{"formula": "Ga3AlN2As2", "sg": "Cmm2", "case": "-0.5% biaxial strain in the (001) plane", "xc": "MACE-MPA-0 (machine-learned potential)", "remark": "doubtful: it relaxed to a cell whose proportions differ from the given one's by over 8%", "elastic strain energy [meV/atom]": 0.204, "mean biaxial stress (tension positive) [GPa]": -0.398}
{"formula": "Ge4SSe3", "sg": "P21", "case": "-1.2% uniaxial strain parallel to [010]", "xc": "rev-vdW-DF2", "elastic strain energy [meV/atom]": 0.261, "uniaxial stress σ (positive in tension) [GPa]": -0.256}
{"formula": "Zr5CuSn3", "sg": "P63/mcm", "case": "-2% uniaxial strain parallel to [11-20]", "xc": "PET-OMAD-S (machine-learned potential)", "elastic strain energy [meV/atom]": 4.506, "uniaxial stress σ (positive in tension) [GPa]": -3.596}
{"formula": "Sr2RuSnO6", "sg": "I4/m", "case": "+4.5% uniaxial strain along [110], other dimensions held", "xc": "MACE-MPA-0 (machine-learned potential)", "elastic strain energy [meV/atom]": 16.39, "uniaxial stress σ (positive in tension) [GPa]": 8.278}
{"formula": "YInAlGaO6", "sg": "R3", "case": "(0001) in-plane biaxial strain of -0.5%", "xc": "r2SCAN", "elastic strain energy [meV/atom]": 0.777, "mean biaxial stress (tension positive) [GPa]": -2.314}
{"formula": "GeSi3", "sg": "Cmcm", "case": "+4.5% uniaxial strain parallel to [001]", "xc": "GFN1-xTB (tight binding)", "elastic strain energy [meV/atom]": 14.89, "uniaxial stress σ (positive in tension) [GPa]": 4.550}
{"formula": "Al2NP", "sg": "P3m1", "case": "(0001) in-plane biaxial strain of -4.5%", "xc": "PET-OMat-S (machine-learned potential)", "elastic strain energy [meV/atom]": 39.84, "mean biaxial stress (tension positive) [GPa]": -9.940}
{"formula": "rutile SnO2", "case": "+3% uniaxial strain parallel to [001]", "xc": "SevenNet-0 (machine-learned potential)", "elastic strain energy [meV/atom]": 8.207, "uniaxial stress σ (positive in tension) [GPa]": 6.941}
{"formula": "InGaAl2Se6", "sg": "Cm", "case": "(001) in-plane biaxial strain of +2.4%", "xc": "PET-MAD-S 1.6+D3(BJ) (machine-learned potential)", "elastic strain energy [meV/atom]": 7.859, "mean biaxial stress (tension positive) [GPa]": 1.882}
{"formula": "SnSi3O8", "sg": "C2/m", "case": "-1% uniaxial strain parallel to [010]", "xc": "PET-MAD-S 1.6 (machine-learned potential)", "elastic strain energy [meV/atom]": 1.394, "uniaxial stress σ (positive in tension) [GPa]": -5.242}
{"formula": "Fe5Ni", "sg": "Cmmm", "case": "(001) in-plane biaxial strain of -1.5%", "xc": "PET-OMat-S (machine-learned potential)", "elastic strain energy [meV/atom]": 5.022, "mean biaxial stress (tension positive) [GPa]": -4.778}
{"formula": "Sn4GeSe10", "sg": "P-3m1", "case": "+2.4% uniaxial strain along [1-100]", "xc": "PBE+D3(BJ)", "elastic strain energy [meV/atom]": 3.726, "uniaxial stress σ (positive in tension) [GPa]": 2.024}